{"formula": "rhombohedral PbBaSSe", "sg": "R3m, No. 160", "case": "(11-20) face, film thickness 6.8 Å", "xc": "WC", "electron affinity χ [eV]": 2.6}
{"formula": "Li2PdH4", "sg": "I4/mmm", "case": "(101) surface, 3.7 Å film", "xc": "SCAN", "electron affinity χ [eV]": 3.0}
{"formula": "rhombohedral bismuth antimonide BiSb", "sg": "R3m, No. 160", "case": "(11-20) face, film thickness 8.9 Å", "xc": "LAK", "electron affinity χ [eV]": 4.1}
{"formula": "trigonal magnesium cadmium zinc oxide Mg₂CdZn₃O₆", "sg": "P31m, No. 157", "case": "(10-10) face, film thickness 14.9 Å", "xc": "HSE06@PBE", "electron affinity χ [eV]": 4.0}
{"formula": "rhombohedral Al₄C₃", "case": "(10-11) face, film thickness 5.8 Å", "xc": "GGA-PBEsol", "electron affinity χ [eV]": 2.6}
{"formula": "rhombohedral thallium oxide Tl₂O", "sg": "R-3m, No. 166", "case": "2D slab, 2-layer stack", "xc": "rev-vdW-DF2", "electron affinity χ [eV]": 4.2}
{"formula": "cotunnite-type CaH2", "sg": "Pnma", "case": "(100) surface, 8.9 Å film", "xc": "GGA-PBE", "electron affinity χ [eV]": 2.2}
{"formula": "antifluorite Mg2Ge", "sg": "Fm-3m", "case": "(111) surface, 3.7 Å film", "xc": "GGA-PBEsol", "electron affinity χ [eV]": 2.9}